Formula  System  Functional  Remark  Result
fluorinated MgO(111) with 13.1 bridging F atoms per nm², in which 4.4 O atoms per nm² are then each replaced by 2 F  periodic surface cell, 0.92 nm² in area  r2SCAN+rVV10  a rebuilt layer, which a real surface needn't reach  mean Bader charge (added F bonded to 4 Mg, with at least one of those over 0.6 Å above it) -0.93 e; mean F-Mg bond length (added F bonded to 4 Mg, with at least one of those over 0.6 Å above it) 2.070 Å
Cl-substituted m-HfO2(-111), initially bare, with 1.5 O per nm² removed and 2 Cl added for each  periodic surface cell, 1.31 nm² in area  r2SCAN+rVV10  -  mean Bader charge (added Cl bonded to 2 Hf) -0.70 e; mean Cl-Hf bond length (added Cl bonded to 2 Hf) 2.663 Å
hydroxylated rutile SnO2(110), with 4.7 terminal OH and 4.7 bridging OH per nm², after adsorbing 1.6 HCl per nm²  periodic surface cell, 1.29 nm² in area  r2SCAN+rVV10  sensitive to the slab's thickness  mean Bader charge (added H bonded to 1 O) 0.66 e; mean H-O bond length (added H bonded to 1 O) 1.050 Å
Cl-adsorbed β-Si3N4(10-10) (6.0 atoms/nm² added to the pristine surface)  periodic surface cell, 1.32 nm² in area  r2SCAN+rVV10  a rebuilt layer, which a real surface needn't reach  mean Bader charge (added Cl bonded to 1 Si) -0.78 e; mean Cl-Si bond length (added Cl bonded to 1 Si) 2.031 Å
anatase TiO2(001) with 4.7 terminal OH nm⁻², after Cl substitution of 1.6 OH nm⁻²  periodic surface cell, 1.28 nm² in area  r2SCAN+rVV10  -  mean Bader charge (added Cl bonded to 1 Ti) -0.60 e; mean Cl-Ti bond length (added Cl bonded to 1 Ti) 2.290 Å
H-saturated Si(110) (one H bonded to each top Si atom) after 6.4 H per nm² has been adsorbed  periodic surface cell, 1.25 nm² in area  r2SCAN+rVV10  a rebuilt layer, which a real surface needn't reach  mean Bader charge (added H bonded to 1 Si) -0.67 e; mean H-Si bond length (added H bonded to 1 Si) 1.488 Å
HF-dosed m-ZrO2(-111), initially clean, at an uptake of 5.3 HF nm⁻²  periodic surface cell, 1.33 nm² in area  r2SCAN+rVV10  a rebuilt layer, which a real surface needn't reach  mean Bader charge (added F bonded to 2 Zr) -0.77 e; mean F-Zr bond length (added F bonded to 2 Zr) 2.193 Å
hydroxylated bixbyite In2O3(111), with 3.4 bridging OH per nm², after replacing 3.4 OH per nm² by Br  periodic surface cell, 1.78 nm² in area  r2SCAN+rVV10  -  mean Bader charge (added Br bonded to 2 In) -0.60 e; mean Br-In bond length (added Br bonded to 2 In) 2.790 Å
N-covered Mo(110) at a coverage of 14.3 N atoms/nm², starting from the clean surface  periodic surface cell, 0.84 nm² in area  r2SCAN+rVV10  a rebuilt layer, which a real surface needn't reach  mean Bader charge (added N bonded to 3 Mo) -1.25 e; mean N-Mo bond length (added N bonded to 3 Mo) 1.974 Å
RuAl(110) surface carrying 1.0 adsorbed nitrogen atoms per nm², with no adsorbates beforehand  periodic surface cell, 1.00 nm² in area  r2SCAN+rVV10  r2SCAN+rVV10's magnetism here may be an artefact  mean Bader charge (added N bonded to 1 Al and 2 Ru) -1.15 e; mean N-Ru bond length (added N bonded to 1 Al and 2 Ru) 1.843 Å; mean N-Al bond length (added N bonded to 1 Al and 2 Ru) 2.028 Å
a rearranged form of amorphous SiO2 with F, after adsorbing 4.1 HF per nm²  1.45 nm² cell  r2SCAN+rVV10  a rebuilt layer, which a real surface needn't reach; one patch of a glass that a learned potential made  mean Bader charge (added H bonded to 1 O) 0.64 e; mean H-O bond length (added H bonded to 1 O) 0.975 Å
Si0.5Ge0.5(100), with OH on each dimer's Si and H on its Ge, on alternate sides of the row, after replacing 2.4 OH per nm² by Cl  1.23 nm² cell  r2SCAN+rVV10  one random arrangement of the alloy  mean Bader charge (added Cl bonded to 1 Si) -0.78 e; mean Cl-Si bond length (added Cl bonded to 1 Si) 2.079 Å
restructured bare (010)-oriented beta-Ga2O3 surface after exchanging 7.3 × 10¹⁴ O atoms/cm² for 2 Cl apiece  periodic surface cell, 1.37 nm² in area  r2SCAN+rVV10  a rebuilt layer, which a real surface needn't reach  mean Bader charge (added Cl bonded to 2 Ga) -0.58 e; mean Cl-Ga bond length (added Cl bonded to 2 Ga) 2.347 Å
O-covered Ru(10-10) at a coverage of 2.2 O atoms/nm², starting from the clean surface  periodic surface cell, 0.92 nm² in area  r2SCAN+rVV10  r2SCAN+rVV10's magnetism here may be an artefact  mean Bader charge (added O bonded to 3 Ru) -0.89 e; mean O-Ru bond length (added O bonded to 3 Ru) 2.015 Å
amorphous Al2O3 with OH (rearranged, 7.2 HCl adsorbed per nm²)  periodic surface cell, 1.11 nm² in area  r2SCAN+rVV10  a rebuilt layer, which a real surface needn't reach; one patch of a glass that a learned potential made  mean Bader charge (added Cl bonded to 1 Al) -0.79 e; mean Cl-Al bond length (added Cl bonded to 1 Al) 2.230 Å
H-covered Al(100) at a coverage of 9.4 H atoms/nm², starting from the clean surface  periodic surface cell, 1.27 nm² in area  r2SCAN+rVV10  -  mean Bader charge (added H bonded to 2 Al) -0.85 e; mean H-Al bond length (added H bonded to 2 Al) 1.746 Å
initially bare Cu(111), after adsorbing 1.5 Cl per nm²  0.66 nm² cell  r2SCAN+rVV10  -  mean Bader charge (added Cl bonded to 3 Cu, in an fcc hollow) -0.55 e; mean Cl-Cu bond length (added Cl bonded to 3 Cu, in an fcc hollow) 2.354 Å
initially bare (110)-oriented GaAs after a surface uptake of 8.9 × 10¹⁴ HF/cm²  periodic surface cell, 1.35 nm² in area  r2SCAN+rVV10  -  mean Bader charge (added F bonded to 1 Ga and 1 H) -0.77 e; mean F-Ga bond length (added F bonded to 1 Ga and 1 H) 1.945 Å; mean F-H bond length (added F bonded to 1 Ga and 1 H) 1.148 Å
originally bare AlN(10-10) in which 2.2 N per nm² were replaced by 3 F apiece  periodic surface cell, 0.93 nm² in area  r2SCAN+rVV10  -  mean Bader charge (added F bonded to 1 Al) -0.88 e; mean F-Al bond length (added F bonded to 1 Al) 1.651 Å
HBr adsorbed on clean Ge(100)-p(2×2) with tilted dimers, 4.7 molecules nm⁻²  periodic surface cell, 1.28 nm² in area  r2SCAN+rVV10  a rebuilt layer, which a real surface needn't reach  mean Bader charge (added Br bonded to 1 Ge) -0.43 e; mean Br-Ge bond length (added Br bonded to 1 Ge) 2.319 Å
hydroxylated bixbyite Y2O3(111), with 3.1 bridging OH per nm², after adsorbing 2.1 HF per nm²  1.94 nm² cell  r2SCAN+rVV10  -  mean Bader charge (added H bonded to 1 O) 0.54 e; mean H-O bond length (added H bonded to 1 O) 0.961 Å
InP(110) surface carrying 12.2 adsorbed fluorine atoms per nm², with no adsorbates beforehand  periodic surface cell, 1.47 nm² in area  r2SCAN+rVV10  a rebuilt layer, which a real surface needn't reach  mean Bader charge (added F bonded to 1 P) -0.82 e; mean F-P bond length (added F bonded to 1 P) 1.574 Å
1L MoS2, adsorbed oxygen at an areal density of 5.7 atoms/nm²  periodic surface cell, 1.40 nm² in area  r2SCAN+rVV10  a rebuilt layer, which a real surface needn't reach  mean Bader charge (added O bonded to 1 S) -1.36 e; mean O-S bond length (added O bonded to 1 S) 1.429 Å
S-substituted wurtzite ZnO(10-10) (0.7 O per nm² replaced, starting from the bare surface)  periodic surface cell, 1.34 nm² in area  r2SCAN+rVV10  -  mean Bader charge (added S bonded to 3 Zn) -0.90 e; mean S-Zn bond length (added S bonded to 3 Zn) 2.256 Å
initially bare Ir(111), after adsorbing 7.9 Br per nm²  0.76 nm² cell  r2SCAN+rVV10  -  mean Bader charge (added Br bonded to 3 Ir, in an fcc hollow) -0.10 e; mean Br-Ir bond length (added Br bonded to 3 Ir, in an fcc hollow) 2.536 Å
initially clean amorphous InGaZnO4 with 15.5 adsorbed H atoms per nm²  periodic surface cell, 1.16 nm² in area  r2SCAN+rVV10  a rebuilt layer, which a real surface needn't reach; electrons probably enter the slab's conduction band, so it's sensitive to the cell and method; one patch of a glass that a learned potential made  mean Bader charge (added H bonded to 1 O) 0.61 e; mean H-O bond length (added H bonded to 1 O) 0.985 Å
originally bare GaN(10-10) in which 3.0 N per nm² were replaced by 3 Cl apiece  periodic surface cell, 0.99 nm² in area  r2SCAN+rVV10  a rebuilt layer, which a real surface needn't reach  mean Bader charge (added Cl bonded to 2 Ga) -0.59 e; mean Cl-Ga bond length (added Cl bonded to 2 Ga) 2.312 Å
Cl-covered Pt(110) at a coverage of 18.4 Cl atoms/nm², starting from the clean surface  periodic surface cell, 0.87 nm² in area  r2SCAN+rVV10  a rebuilt layer, which a real surface needn't reach; its electronic state is in doubt; r2SCAN+rVV10's magnetism here may be an artefact  mean Bader charge (added Cl bonded to 2 Pt) -0.32 e; mean Cl-Pt bond length (added Cl bonded to 2 Pt) 2.342 Å